{"formula": "P42/mnm MgF2(101) on P63/mmc MoSe2(0001)", "xc": "r²SCAN+rVV10", "work per unit area to separate the interface into two free surfaces [J m-2]": 0.279, "shortest interatomic distance across the interface [angstrom]": 3.08, "interface dipole potential [eV]": 0.0379}
{"formula": "F-43m CdSe(110) on Ia-3 Mg3P2(110)", "xc": "r²SCAN+rVV10", "work per unit area to separate the interface into two free surfaces [J m-2]": 1.37, "shortest interatomic distance across the interface [angstrom]": 2.49, "interface dipole potential [eV]": 0.524}
{"formula": "Fm-3m Au(110) on Pmn21 Cu2MgSiS4(010)", "xc": "r²SCAN+rVV10", "remark": "this method failed a lab check: work of separation", "work per unit area to separate the interface into two free surfaces [J m-2]": 0.896}
{"formula": "W(110)/La2SiO5(−101)", "xc": "r²SCAN+rVV10", "remark": "this method failed a lab check: a work of adhesion's change between two substrates", "reversible work per unit area to separate the interface into two free surfaces [J m-2]": 1.31, "min(W_sep, 2γ_metal) [J m-2]": 1.31, "contact angle (CA) [degrees]": 132}
{"formula": "P212121 KAs(001) on I-42d CuGaSe2(110)", "xc": "r²SCAN+rVV10", "work per unit area to separate the interface into two free surfaces [J m-2]": 0.459, "shortest interatomic distance across the interface [angstrom]": 2.55, "interface dipole potential [eV]": -2.31}
{"formula": "FeSi(110) grown on hexagonal BN(0001)", "xc": "r²SCAN+rVV10", "work per unit area to separate the interface into two free surfaces [J m-2]": 0.366, "shortest interatomic distance across the interface [angstrom]": 3.18, "interface dipole potential [eV]": 0.591}
{"formula": "Ba2ZrS4(001) grown on RbBr(100)", "xc": "r²SCAN+rVV10", "work per unit area to separate the interface into two free surfaces [J m-2]": 0.554, "shortest interatomic distance across the interface [angstrom]": 3.17, "interface dipole potential [eV]": 0.628}
{"formula": "Ta5N6(0001) grown on Ta2GaC(0001)", "xc": "r²SCAN+rVV10", "work per unit area to separate the interface into two free surfaces [J m-2]": 3.07, "shortest interatomic distance across the interface [angstrom]": 2.97, "contact potential difference Φ(film) − Φ(substrate) [eV]": -1.17}